Calculated properties

[LAK on r2SCAN geometries] amorphous In-Zn mixed oxide with a molar In-to-Zn ratio of 1:1, interstitial H (charge 0; as H on metal; nearest metals Zn at 1.8 Å, Zn at 1.8 Å, In at 2.9 Å, In at 3.0 Å and Zn at 3.2 Å) (remark: not checked against measurements; a learned potential made the glass; the structure isn't a minimum in HSE06; this form is never the stable one in HSE06): rms EPR linewidth ΔB_rms (whole pattern, In, Ga and H hyperfine structure) = 16.7 mT, overall ESR hyperfine broadening from In, Ga and H nuclei (standard deviation σ, single dominant nucleus excluded) = 10.5 mT, participation ratio (PR) of the spin density as a fraction of a roughly 160-atom cell = 0.056
[r²SCAN] MoP in P-6m2, free-standing 3.02 nm thick (0001) film, 19 atomic layers, both faces Mo-terminated, 300 K, current along [11-20], by projection on atomic spheres: fraction of the ballistic conductance carried by layer 7 from the top (Mo) = 8.2 %, fraction of the ballistic conductance carried by layer 8 from the top (P) = 0.5 %, fraction of the ballistic conductance carried by layer 9 from the top (Mo) = 7.9 %, fraction of the ballistic conductance carried by layer 10 from the top (P) = 0.5 %
[GGA-PBEsol] fcc rhodium, Mg substitutional (remark: this method missed its lab check): trace of the relaxation volume tensor = 1.7 Å3, biaxial strain coefficient of the formation energy, (111) plane, tensile strain positive = -47 meV/%, formation energy change per unit tensile strain under [100] uniaxial stress = -12 meV/%
[r2SCAN+rVV10] (101) surface of α-cristobalite SiO2 with 4.9 Q³ silanols/nm², band of the Ru-C stretch of CH bonded to two C and Ru (mixed with the skeletal bend at Ru bonded to five C and two O; skeletal bend at CH bonded to two C and Ru; one mode per cell) at the reacting site after the step O-H* + Ru(EtCp)(dmpd) → O-Ru(EtCp)* + Hdmpd (dmpd = 2,4-dimethylpentadienyl), cell area 1.6 nm² (remark: the product may have lower forms; less sure, as it couples to atoms that were held): assigned motion's contribution to the vibrational band = 29 %
[DFT-LDA] SrTiO3 (perovskite, 4 f.u. cell, 1 La in place of Sr, 1 Al in place of Ti), lowest arrangement found, (001) film clamped to the lattice of SrRuO3, space group P1, pseudocubic axes a ≤ b (remark: not checked against measurements; for one orientation of the dopants; the cell is polar, so this may be a frozen ferroelectric's response; omits the quantum motion that keeps real SrTiO3 non-polar; includes local shifts around the defects): polarization P from ionic displacements and formal charges = 3.3 μC/cm2
[DD-RSH-CAM] trigonal yttrium oxyfluoride, Y-site W: PL band width W(300 K) for hole capture by the +1 state = 0.83 eV
[transition-state theory on r2SCAN+rVV10] Si(111), with one F on each top Si atom, etch step (*Si)3Si• + NF3(g) → (*Si)3SiF + NF2(g) (the dangling bond taking F from NF3), 1.15 nm² cell (remark: this method missed its lab check on barriers; semilocal DFT tends to lower or remove radicals' barriers): log10 r (r in s⁻¹ per free site) from the gas phase at 1 Torr, 25 °C = 3.5, log10 r (r in s⁻¹ per free site) from the gas phase at 1 Torr, 250 °C = 3.2, log10 r (r in s⁻¹ per free site) from the gas phase at 1 Torr, 600 °C = 3.3, log10 of the unimolecular rate constant in s⁻¹ at 25 °C, adsorbed state to transition state = 10.7, log10 of the unimolecular rate constant in s⁻¹ at 250 °C, adsorbed state to transition state = 11.6
[LC-ωPBE-D3(BJ)/SMD//B3LYP-D4 with no outer waters] aqueous half-reaction [CrO2F3]⁻ + H2O + 3 H⁺ + 3 e⁻ ⇌ [CrF3(OH)(H2O)2]⁻ (remark: the same calculation in ωB97M-V/SMD missed its lab check; the method's mean absolute error on like measurements is 0.44 V): E° vs SHE = 1.58 V
[ωB97M-V//ωB97X-D3(BJ)] gaseous CF3CHCCF3 (remark: not checked against measurements): adiabatic ionization energy = 9.65 eV
[rev-vdW-DF2 on r2SCAN+rVV10 geometries] one Pt atom on free-standing graphene with a four-atom vacancy (one C plus its three nearest neighbours removed) whose 6 rim atoms each carry one H (remark: the same calculation in r2SCAN+rVV10 missed its lab check): binding energy at the global-minimum site with respect to the free atom, positive if bound = 3.50 eV, energy change from an adatom on the pristine sheet to the most stable site = -1.64 eV
[PBE0-D3(BJ)//ωB97X-D3(BJ)] gas-phase dipolar dissociation e⁻ + RuBr2(CO) → RuBr2⁻ + CO⁺ + e⁻ (remark: not checked against measurements): thermodynamic energy threshold E_thr at 0 K = 12.92 eV
[RPBE//r2SCAN+rVV10] (100) surface of β-ZrF4, ligand transfer F* + BCl3 → Cl* + BFCl2, which hands Cl to a top Zr atom (originally bonded to 6 F; already with 2 Cl in place of as many F), 1.54 nm² surface cell (remark: not checked against measurements; includes a rearrangement after desorption; other bonds change too): energy change on desorption of the gaseous product = -1.63 eV
[r2SCAN+rVV10] anatase-type TiO2 with 3 Sc on the Ti sublattice and 1 Sc in interstitial positions per 16 formula units, lowest-energy configuration found, zero stress, space group P1 (remark: not checked against measurements): avg. bond distance for Ti = 1.943 Å, Ti-site ECoN = 5.6, avg. bond distance for Sc = 2.062 Å, Sc-site ECoN = 5.7
[r²SCAN] InGaZnO4 with an amorphous structure, O atom (bonded to 2 In and 1 Ga; 3.59 Å from the defect) at interstitial H (charge -1; as a hydroxyl; nearest metals Zn at 2.3 Å, Zn at 2.5 Å, Ga at 2.6 Å, Zn at 2.6 Å and Ga at 2.7 Å) (remark: not checked against measurements; a learned potential made the glass; metals trap two of the electrons, and in HSE06 such forms are almost never as stable as charge +1; without the cell's charged background, about 0.2 eV higher per unit of positive charge; with the core hole its sign may differ): initial-state contribution to the O 1s binding energy shift from the average over O atoms in the defect-free film = -0.05 eV, initial-state ΔBE(O 1s) vs. the same atom without the defect = 0.54 eV
[LC-ωPBE-D3(BJ)/SMD//B3LYP-D4] the aqueous oxidation of the Si-H bond of SiH2(SiH3)-H (a cluster model of silicon) by H2O2, 3 further explicit waters, etchant at 1 mol/L, one-step oxidation (remark: this method missed its lab check): ΔGRC relative to isolated reactants (T = 25 °C) = 29.5 kJ mol⁻¹, free energy of activation (ΔG‡) measured from the separate reactants for rupture of the Si-H and O-O bonds to give new Si-O and H-O bonds at 25 °C = 164.0 kJ mol⁻¹, relative Gibbs energy of the post-reaction complex (25 °C, separated reactants as zero) = -391.0 kJ mol⁻¹
[PBE0-D3(BJ)] gas-phase reaction RuO3 → RuO2 + O (remark: not checked against measurements): enthalpy change for the reaction at 298 K = 404.9 kJ mol⁻¹, reaction entropy ΔS at T = 298 K and p = 1 bar = 140 J/(mol K)